DFT results

Ge(100)-2×1 with the dangling bond of every dimer atom saturated by one H, etch step (*Ge)2(*GeH)GeF + H2O(g) → (*Ge)2GeF(OH) + *GeH2 (H2O breaking the Ge-Ge dimer bond), 1.28 nm² supercell; transition-state theory on r2SCAN+rVV10 (remark: this method missed its lab check on barriers); log10 of the forward rate per vacant site (s⁻¹) from the gas at a reactant partial pressure of 1 Torr and 25 °C -9.5; log10 of the forward rate per vacant site (s⁻¹) from the gas at a reactant partial pressure of 1 Torr and 250 °C -4.4; log10 of the forward rate per vacant site (s⁻¹) from the gas at a reactant partial pressure of 1 Torr and 600 °C -1.6; log10(k/s⁻¹) for barrier crossing from the adsorbed state at 25 °C -5.8; log10(k/s⁻¹) for barrier crossing from the adsorbed state at 250 °C 1.6; log10(k/s⁻¹) for barrier crossing from the adsorbed state at 600 °C 5.5
Si(100)-(2×1), with one H on each dimer atom, etch step (*Ge)(*Si)(*SiH)SiF + HF(g) → (*Si)(*SiH)SiF2 + *GeH (HF breaking the Si-Ge back bond; Ge in place of one of the site's Si neighbours), 1.18 nm² cell; transition-state theory on RPBE//r2SCAN+rVV10 (remark: r2SCAN+rVV10 missed its lab check on barriers); base-10 logarithm of the forward rate per unoccupied site in s⁻¹, from the gas at 1 Torr, 25 °C -20.8; base-10 logarithm of the forward rate per unoccupied site in s⁻¹, from the gas at 1 Torr, 250 °C -10.6; base-10 logarithm of the forward rate per unoccupied site in s⁻¹, from the gas at 1 Torr, 600 °C -5.1
α-quartz SiO2(0001) with 9.7 geminal silanols per nm², etch step (*O)SiF3 + H2(g) → *OH + SiHF3(g) (H2 breaking the last Si-O back bond; once the site has reacted with 1 HF), 1.44 nm² cell; transition-state theory on r2SCAN+rVV10 (remark: this method missed its lab check on barriers); log10 of the forward rate per vacant site (s⁻¹) from the gas at a reactant partial pressure of 1 Torr and 25 °C -33.4; log10 of the forward rate per vacant site (s⁻¹) from the gas at a reactant partial pressure of 1 Torr and 250 °C -17.8; log10 of the forward rate per vacant site (s⁻¹) from the gas at a reactant partial pressure of 1 Torr and 600 °C -9.6
H/Si(001)-(2×1) with one subsurface Ge atom under the active site, reaction SiH4(g) + H* → SiH3* + H2(g) (exchange with a surface group; the molecule's Si atom gives one of its own H atoms to the leaving group, and takes the surface's) at a surface Si atom, surface cell area 2.36 nm²; transition-state theory on r2SCAN+rVV10 (remark: not checked against measurements; a lower path may exist); log10 of the rate in s⁻¹ per unoccupied site for gas-phase reactant at 1 Torr crossing the barrier at 400 °C -11.1; log10 of the rate in s⁻¹ per unoccupied site for gas-phase reactant at 1 Torr crossing the barrier at 600 °C -7.2; log10 of the rate in s⁻¹ per unoccupied site for gas-phase reactant at 1 Torr crossing the barrier at 800 °C -4.7; log10 of the rate in s⁻¹ per unoccupied site for gas-phase reactant at 1 Torr crossing the barrier at 1000 °C -2.9